DFT results

[DFT-r2SCAN] coincidence interface of Si-terminated CoSi2(111) with Ta-terminated WC-type TaN(0001), domain-matched at 7:12 surface unit cells, 10.9° twist, TaN carrying strains of -2.2% and -2.2% (remark: an idealized interface): shortest Co-N distance across the interface = 3.96 Å, shortest Co-Ta distance across the interface = 2.75 Å, shortest Si-N distance across the interface = 3.57 Å, shortest Si-Ta distance across the interface = 2.42 Å